First-principles data

Calculations on the neutral V<sub>N</sub> defect in Zr<sub>3</sub>N<sub>2</sub> (zirconium nitride) [Immm, No. 71] (35-atom supercell) with DFT (r2SCAN) yield a density of states N(E) averaged over approximately E<sub>F</sub> ± 0.4 eV of 0.444 states/eV per atom.
Calculations on the Sr<sub>Ba</sub> defect (next to 2 Ag and 10 Ga) in intermetallic Ba<sub>2</sub>AgGa<sub>3</sub> [Fmmm, No. 69] (1/8 substitution) with DFT (PBEsol) yield a density of states N(E) averaged over approximately E<sub>F</sub> ± 0.4 eV of 0.714 states/eV per atom.
Calculations on a neutral Pt vacancy in Mo6PtGa [Pm-3] (32-atom cell) with r2SCAN-L yield a density of states N(E) averaged over approximately E<sub>F</sub> ± 0.4 eV of 0.783 states/eV per atom.
With DFT (PBEsol), we obtain for HfSc<sub>8</sub>Ge<sub>3</sub>N<sub>3</sub> [P1, No. 1] (near pair) a density of states N(E) averaged over approximately E<sub>F</sub> ± 0.4 eV of 0.657 states/eV per atom.
Calculations on WMo4Al [P-1] with HISS yield a density of states N(E) averaged over approximately E<sub>F</sub> ± 0.4 eV of 0.382 states/eV per atom.
Calculations on the H<sub>N</sub> defect in WC-type TaN (5.56% H doping) with r2SCAN+SOC yield a density of states N(E) averaged over approximately E<sub>F</sub> ± 0.4 eV of 0.197 states/eV per atom.
With hybrid DFT (HSE06), we obtain for the Mo<sub>Ta</sub> defect in cubic Laves phase TaCr<sub>2</sub> (12.5% Mo doping) a density of states N(E) averaged over approximately E<sub>F</sub> ± 0.4 eV of 0.680 states/eV per atom.
With hybrid DFT (HSE06), we obtain for the O<sub>B</sub> defect in W<sub>2</sub>B (tungsten boride) [I4/mcm, No. 140] (12.5% O doping) a density of states N(E) averaged over approximately E<sub>F</sub> ± 0.4 eV of 0.477 states/eV per atom.
Calculations on the neutral V<sub>Ti</sub> defect (next to 8 Ti) in intermetallic Ti<sub>3</sub>In [Fm-3m, No. 225] (32-atom supercell) with DFT (r2SCAN) yield a density of states N(E) averaged over approximately E<sub>F</sub> ± 0.4 eV of 0.860 states/eV per atom, a spin polarisation of the electronic states near the Fermi level of -13.95 %, a net spin magnetisation per cell of 14.37 μ_B and a maximum local spin moment of 1.596 μ_B.
With optPBE-vdW, we obtain for intermetallic MnRhCoZn [F-43m, No. 216] a density of states N(E) averaged over approximately E<sub>F</sub> ± 0.4 eV of 1.111 states/eV per atom, a spin polarisation of the electronic states near the Fermi level of 38.41 % and a maximum local spin moment of 2.863 μ_B.
Calculations on the N<sub>C</sub> defect in La<sub>5</sub>Pb<sub>3</sub>C (lanthanum lead carbide) [P6<sub>3</sub>/mcm, No. 193] (1/4 substitution) with hybrid DFT (HSE06) yield a density of states N(E) averaged over approximately E<sub>F</sub> ± 0.4 eV of 0.598 states/eV per atom.
Calculations on the Ga<sub>B</sub> defect (9-fold site) in Ta<sub>3</sub>B<sub>4</sub> (tantalum boride) [Immm, No. 71] (1/20 substitution) with r2SCAN+SOC yield a density of states N(E) averaged over approximately E<sub>F</sub> ± 0.4 eV of 0.271 states/eV per atom.
With DFT (PBEsol), we obtain for the Cr<sub>Mn</sub> defect in MnGaGe (manganese gallium germanide) [P4/nmm, No. 129] (1/8 substitution) a density of states N(E) averaged over approximately E<sub>F</sub> ± 0.4 eV of 0.528 states/eV per atom, a spin polarisation of the electronic states near the Fermi level of -31.72 %, a net spin magnetisation per cell of 14.62 μ_B and a maximum local spin moment of 1.939 μ_B.
With sX-LDA, we obtain for 1T-NbS<sub>2</sub> [P-3m1, No. 164] a density of states N(E) averaged over approximately E<sub>F</sub> ± 0.4 eV of 0.457 states/eV per atom.
With DFT (PBEsol), we obtain for the Au<sub>Pt</sub> defect in BaPtSi<sub>3</sub> (barium platinum silicide) [I4mm, No. 107] (1/5 substitution) a density of states N(E) averaged over approximately E<sub>F</sub> ± 0.4 eV of 0.316 states/eV per atom.
With DFT (PBEsol), we obtain for CoNiB (cobalt nickel boride) [Fdd2, No. 43] a density of states N(E) averaged over approximately E<sub>F</sub> ± 0.4 eV of 0.888 states/eV per atom, a G<sub>H</sub> of 86.16 GPa, a polycrystalline Young's modulus (Hill) of 232.2 GPa, a Poisson's ratio (Voigt–Reuss–Hill average) of 0.348, an isotropic aggregate V<sub>P</sub> of 6.871 km/s and an aggregate shear-wave velocity V<sub>S</sub> of 3.320 km/s.
With OFR2, we obtain for the B<sub>C</sub> defect in Mo<sub>2</sub>AlC (molybdenum aluminum carbide) [R3m, No. 160] (14.3% B doping) a density of states N(E) averaged over approximately E<sub>F</sub> ± 0.4 eV of 0.560 states/eV per atom.
Calculations on the neutral V<sub>Fe</sub> defect in Ta<sub>2</sub>FeB<sub>2</sub> (tantalum iron boride) [P4/mbm, No. 127] (30-atom supercell) with DFT (r2SCAN) yield a density of states N(E) averaged over approximately E<sub>F</sub> ± 0.4 eV of 0.362 states/eV per atom, a spin polarisation of the electronic states near the Fermi level of 29.97 %, a net spin magnetisation per cell of 9.136 μ_B and a maximum local spin moment of 2.005 μ_B.
With hybrid DFT (HSE06), we obtain for La<sub>2</sub>NiCuGe<sub>4</sub> (lanthanum nickel copper germanide) [C2, No. 5] a density of states N(E) averaged over approximately E<sub>F</sub> ± 0.4 eV of 0.260 states/eV per atom.
Calculations on Be3CuSe2Te2 [C2] with DFT (r2SCAN) yield a density of states N(E) averaged over approximately E<sub>F</sub> ± 0.4 eV of 0.460 states/eV per atom and an alloy formation enthalpy from the I-42d parent compounds Be<sub>2</sub>SeTe and Cu<sub>2</sub>SeTe of 47.45 meV per atom.
Calculations on intermetallic CoIn<sub>6</sub> [P4/mmm, No. 123] with r2SCAN+rVV10 yield a density of states N(E) averaged over approximately E<sub>F</sub> ± 0.4 eV of 0.572 states/eV per atom.
Calculations on Sr<sub>3</sub>TiAl<sub>2</sub>O<sub>9</sub> (strontium titanium aluminum oxide) [P-3m1, No. 164] with DFT (PBEsol) yield a density of states N(E) averaged over approximately E<sub>F</sub> ± 0.4 eV of 0.569 states/eV per atom.
Calculations on the neutral V<sub>Sr</sub> defect in intermetallic SrHgSn [Cmc2<sub>1</sub>, No. 36] (24-atom supercell) with vdW-DF3-opt1 yield a density of states N(E) averaged over approximately E<sub>F</sub> ± 0.4 eV of 0.306 states/eV per atom.
With r2SCAN+rVV10, we obtain for the Bi<sub>Mo</sub> defect (site 2 of 5) in Ta<sub>2</sub>WMo<sub>5</sub>N<sub>8</sub> (tantalum tungsten molybdenum nitride) [P3m1, No. 156] (20% Bi doping) a density of states N(E) averaged over approximately E<sub>F</sub> ± 0.4 eV of 0.402 states/eV per atom.